Computed values

N diffusion in Rh (bulk) | RPBE (remark: the same calculation in r2SCAN missed its lab check) | migration barrier of the interstitial N: 1.13 eV